2×1-reconstructed Ge(001), otherwise H-terminated, reaction SiH2Cl* → SiH* + HCl(g) (elimination from an adsorbed fragment; the group's Cl leaves with one of its own H atoms) at the two atoms of one dimer (Ge-SiH2Cl and Ge-H), surface supercell of 2.56 nm² by r²SCAN+rVV10 -> Cl-H distance at the transition state (a bond that the reaction forms) 1.58 Å, Si-Cl distance at the transition state (a bond that the reaction breaks) 2.76 Å, Si-H distance at the transition state (a bond that the reaction breaks) 1.65 Å, lower bound on the transition state's imaginary frequency 611 cm-1
Li₂AuGa (F4̄3m, no. 216), structure optimized with r2SCAN by r²SCAN + Boltzmann transport with a constant relaxation time (remark: this method missed its lab check on Hall coefficients for a constant mean free path) -> ordinary weak-field Hall coefficient at 295 K (negative if electron-like) 1.07 ×10⁻¹⁰ m³/C
Cu (Fm-3m), free-standing 3.1 nm thick (111) film, 15 atomic layers, with 9 H atoms/nm² adsorbed in an ordered layer on the top face by RPBE on rescaled r²SCAN geometries (remark: not checked against measurements) -> adsorption energy per H atom (against ½ H2, negative if bound, without zero-point energy) -0.05 eV
uncovered Ir(111) surface, reaction Hf(NMe2)4 → Hf(NMe2)3* + NMe2* (dissociative adsorption), surface supercell of 1.02 nm² by r²SCAN+rVV10 (remark: crowded by its periodic images; the saddle covers only a later part of the step) -> zero-point correction to the activation barrier (from the adsorbed state) -0.02 eV, zero-point correction to the transition-state energy (relative to the separated reactants) -0.01 eV
HfZrO4 (Pc), vacancy of O next to a vacancy of O, polar orthorhombic phase, Hf and Zr in alternate (001) planes, charge +1, spin 1/2, on the O site with 1 Hf and 2 Zr at a mean 2.11 Å and the O site with 2 Hf and 2 Zr at a mean 2.19 Å, about C1 symmetry, nucleus: O with 2 Zr at 2.14 to 2.15 Å and 2 Hf at 2.15 to 2.29 Å, 2.14 Å from the atom with the most spin by PBEsol on HSE06 geometries -> isotropic ¹⁷O hyperfine coupling a -11.8 MHz, axial ¹⁷O hyperfine coupling b (A∥ = a + 2b) -1.90 MHz, quadrupole coupling eQVzz/h of ¹⁷O -1.16 MHz, net spin on the atom (in its Voronoi cell) 0.013 electrons
one Mn adatom on free-standing monolayer h-BN with a Stone-Wales defect, adsorbed from below by r²SCAN+rVV10 (remark: this method missed its lab check; the atom heals the defect) -> height above the sheet's mid-plane -3.45 Å
BCl₃(a) → BCl₂(a) + Cl(a) on the Mo(321) surface with a preadsorbed boron density of 23.4 atoms/nm², A = 1.11 nm² by harmonic transition-state theory on optB88-vdW//rev-vdW-DF2 (remark: the same calculation in rev-vdW-DF2 missed its lab check on clean surfaces' barriers; the surface itself rearranges; the layer rearranges into a lower form than its reference; the layer has a lower arrangement that the search missed; the saddle has no imaginary mode on a rigid slab; counts from the reactant's rearranged layer) -> log10 of the backward rate constant in s⁻¹ (300 °C, per site at unit coverages) 7.2
InGaZnO4 (P2/m), Ga on Zn's site next to Zn on Ga's site, Ga and Zn ordered in rows, charge 0, atom: Ga with 5 O at 1.86 to 2.09 Å, part of the defect by PBEsol ΔSCF on r²SCAN geometries (remark: such values missed their lab check, which had only other elements) -> core-level Ga 2p binding-energy shift (relative to the perfect crystal) 0.12 eV
amorphous SiO2 with 4.1 F per nm², etch step (*O)SiF3 + ClF3(g) → *OClF2 + SiF4(g) (ClF3 breaking the last Si-O back bond; once the site has reacted with 1 HF), at the Si that starts bonded to F at 1.56, F at 1.57, F at 1.57 and O at 1.61 Å, whose 1.61 Å bond breaks, 1.45 nm² cell by HSE06-D3(BJ)//r²SCAN+rVV10 (remark: not checked against measurements; one patch of a glass that a learned potential made; one site of one small amorphous model; other bonds change too; the surface is metastable, as it has a lower form) -> reaction energy (from the separated reactants to the separated products) 0.09 eV, reaction energy (from the separated reactants to the adsorbed products, before desorption) -0.26 eV
clean (0001) surface of cobalt, reaction Ru(EtCp)2 → Ru(EtCp)* + EtCp* (Ru(EtCp)2 = bis(ethylcyclopentadienyl)ruthenium) at a full inhibitor layer of butanethiol (bound by BuSH → C4H9S* + ½ H2; 6.1 per nm²), lateral cell area 1.47 nm², under 10 Pa of gas by transition-state theory on optB88-vdW//r²SCAN+rVV10 (remark: not checked against measurements; a surface atom is drawn up, over an unknown barrier; from a constrained structure, not a true saddle; the final products' energy is unknown; the top may be a constrained point on the way into the layer; with estimated vibrations) -> log10 of the net rate per site in s⁻¹, ignoring competing reactions (150 °C) -48.4, log10 of the net rate per site in s⁻¹, ignoring competing reactions (250 °C) -39.4, log10 of the net rate per site in s⁻¹, ignoring competing reactions (350 °C) -33.2
O interstitial near the amorphous HfO₂/amorphous In₃GaZn₂O₈ interface, 1.0 Å into the amorphous HfO2 from interface 1, bonded to 1 In + 2 O at charge +2, bonded to 1 Hf + 1 In + 1 Zn at charge -2 by HSE06 (remark: one site in one model; a metastable level; this method missed its lab check) -> transition level above valence band of amorphous In3GaZn2O8 (-1/-2) 1.21 eV, transition level below conduction band of amorphous In3GaZn2O8 (-1/-2) 1.05 eV, transition level above valence band of amorphous HfO2 (-1/-2) 1.64 eV, transition level below conduction band of amorphous HfO2 (-1/-2) 3.92 eV
otherwise clean 2×1 surface of fully strained Si₀.₅Ge₀.₅(001) on Si, in-plane strain −2.0%, reaction BH* → B* + H* (decomposition of an adsorbed fragment; the group's H moves to a surface Si atom that is two bonds from its site) bridging the two atoms of one dimer (Si and Si), surface supercell of 2.36 nm² by rev-vdW-DF2//r²SCAN+rVV10 (remark: not checked against measurements; one random arrangement of the alloy) -> reaction energy 0.60 eV, reaction energy (to the product, at the best site found) 0.42 eV
O-deficient, La-doped monoclinic Hf₀.₅Zr₀.₅O₂ (P21/c), 12.5% of cation sites holding La and 3.12% of O sites empty for charge neutrality, Hf₁₄Zr₁₄La₄O₆₂ SQS supercell, one configuration, matched to the polar phase's (001) plane at +2% biaxial strain, own lowest-energy orientation by PBEsol (remark: not checked against measurements) -> shortest edge of the pseudocubic cell 5.199 Å, middle edge of the pseudocubic cell 5.208 Å, longest edge of the pseudocubic cell 5.384 Å
one He atom on free-standing monolayer h-BN with a ten-atom hole (two fused rings) whose 8 rim atoms each carry one H, the relaxed defect's two sides differ, and one is called the upper, at the transition state for passing through by r²SCAN+rVV10 -> harmonic wavenumber of the guest with the sheet held still (highest mode) 209 cm-1, harmonic wavenumber of the guest with the sheet held still (2nd highest mode) 113 cm-1
gas-phase dissociative ionization e⁻ + dmp → (CH3)2NCH2CH2CH + H⁺ + 2 e⁻, parent molecule: 3-dimethylaminopropyl radical by CCSD(T)//ωB97X-D3(BJ) (remark: not checked against measurements; a ground state's spin is unsure) -> thermochemical threshold energy at 0 K 18.20 eV
AlN with 16.7% cation-site Sc doping in the layered-hexagonal (h-BN-type) phase, layers held planar, in-plane cell vectors of the wurtzite phase's (0001) plane scaled by +3% biaxial strain, one special quasi-random Al₄₀Sc₈N₄₈ cell by LDA (remark: not checked against measurements) -> energy relative to the wurtzite film 95.0 meV per formula unit
polar orthorhombic (Pca21) HfO2 with Mo on 6.25% of the cation sites and compensating vacancies on 3.12% of the cation sites, stress-free, one quasi-random Hf29Mo2O64 cell by HSE06 (remark: not checked against measurements) -> lattice constant a 5.269 Å, lattice constant b 5.017 Å, lattice constant c 5.053 Å
bare Ru(0001) vs. methylated amorphous SiO₂ standing in for SiOCH, σ(Si-CH₃) = 2.8 nm⁻², σ(OH) = 1.4 nm⁻², initial uptake of (ethylcyclopentadienyl)(pyrrolyl)ruthenium after the inhibitor bis(dimethylamino)dimethylsilane (100 Pa; a layer with a one-molecule gap in each cell wherever it stays, which leaves SiOCH with none), gas-phase precursor at a pressure of 10 Pa by transition-state theory on rev-vdW-DF2//r²SCAN+rVV10 (no better than guessing on published processes) (remark: this method missed its lab check on sticking probabilities; first steps on ideal surfaces, not a film's selectivity; one patch of a glass that a learned potential made; the limits are for a further step that takes 1 s or no time; the slab may have a lower form; this approach missed its lab check on selectivity; uptake on Ru(0001) is rough) -> lower limit of log10 of the uptake rate on Ru(0001) over that on SiOCH (150 °C) 7.7, upper limit of log10 of the uptake rate on Ru(0001) over that on SiOCH (150 °C) 12.8
the reaction SiHBr3* → SiHBr2* + Br* on Si-terminated tetragonal WSi2(112) by rev-vdW-DF2 (remark: not checked against measurements) -> reaction energy (each species adsorbed separately) -1.50 eV
bare NiAl(110), O atom (bonded to N, and to Al of the surface) of intact adsorbed NO, coverage 1.08 per nm² by r²SCAN ΔSCF on r²SCAN+rVV10 geometries (remark: its lab check passed, but had no case like this) -> core-level O 1s binding energy (from the Fermi level, calibrated to one measured line) 530.61 eV
the gas-phase dissociation 1-C4F8⁻ → CF3CF2CFCF⁻ + F, parent molecule: octafluoro-1-butene by ωB97M-V//ωB97X-D3(BJ) (remark: not checked against measurements) -> dissociation energy at 0 K 2.86 eV
clean (0001) surface of ruthenium, reaction Hf(NO3)4 → HfN4O11* + O* (in which further bonds part too), lateral cell area 1.01 nm², under 10 Pa of gas by transition-state theory on r²SCAN+rVV10 (remark: this method missed its lab check on sticking probabilities; an upper limit; no saddle was found) -> log10 of the reaction probability per collision (250 °C) 0.0
solid Hf(C5Me5)(C7H15N2)(Me)2 (C7H15N2 has SMILES CCN=C[N-]C(C)(C)C), molecular crystal, P21/c, Z = 4 per primitive cell, hypothetical packing taken from the Zr analogue, ordered model of a disordered structure by r²SCAN+rVV10//rev-vdW-DF2 (remark: the same calculation in rev-vdW-DF2 missed its lab check on differences between like compounds) -> static sublimation energy (no vibrations) 137.4 kJ/mol, sublimation enthalpy at 298 K (estimated as the static energy minus 2RT) 132.4 kJ/mol
Pca2₁ ZrO₂ with 3.12% Sr on cation sites, compensated by vacancies on 1.56% of O sites, (111) film, -1% biaxial strain, Zr₃₁SrO₆₃ SQS cell, single domain, axis 1 = long axis, axis 3 ∥ P (fluorite reference) by PBEsol (remark: not checked against measurements) -> elastic constant C11 369 GPa, elastic constant C22 356 GPa, elastic constant C33 348 GPa, elastic constant C23 121 GPa, elastic constant C13 120 GPa, elastic constant C12 151 GPa